Within r2SCAN, the 193Ir Mössbauer spectrum of IrPtGa2 (space group P4/mmm) is found to have an Ir quadrupole splitting of 1.79 mm/s, a Vzz(Ir) of 11.6 ×10²¹ V/m² and an EFG asymmetry (Ir) of 0.00.
The 193Ir Mössbauer spectrum of TlHgIrCl6 (space group P312) was studied in r2SCAN+rVV10, where its Ir quadrupole splitting equals -0.04 mm/s, its Vzz(Ir) equals -0.27 ×10²¹ V/m² and its EFG asymmetry (Ir) equals 0.00.
Within r2SCAN, the 193Ir Mössbauer spectrum of VWRhIr (space group I-4m2) is found to have an Ir quadrupole splitting of 0.18 mm/s, a Vzz(Ir) of 1.16 ×10²¹ V/m² and an EFG asymmetry (Ir) of 0.00.
Within r2SCAN, the 193Ir Mössbauer spectrum of Y6IrCu5 (space group Cmmm) is found to have an Ir quadrupole splitting of -0.37 mm/s, a Vzz(Ir) of -2.35 ×10²¹ V/m² and an EFG asymmetry (Ir) of 0.27.
The 193Ir Mössbauer spectrum of LaNiIrGa2 (space group P4/nmm) was studied in r2SCAN, where its Ir quadrupole splitting equals 4.31 mm/s, its Vzz(Ir) equals 27.9 ×10²¹ V/m² and its EFG asymmetry (Ir) equals 0.00.
Within r2SCAN, the 193Ir Mössbauer spectrum of BaIrZn2Ga (space group P4/mmm) is found to have an Ir quadrupole splitting of 0.17 mm/s, a Vzz(Ir) of 1.13 ×10²¹ V/m² and an EFG asymmetry (Ir) of 0.00.
Within r2SCAN, the 193Ir Mössbauer spectrum of Y2RhIrGe2 (space group Pmc21) is found to have an Ir quadrupole splitting of 2.29 mm/s, a Vzz(Ir) of 14.0 ×10²¹ V/m² and an EFG asymmetry (Ir) of 0.63.
Within r2SCAN+rVV10, the 197Au Mössbauer spectrum of CsAuTe (space group Pmma) is found to have an Au quadrupole splitting of -4.81 mm/s, a Vzz(Au) of -44.7 ×10²¹ V/m² and an EFG asymmetry (Au) of 0.31.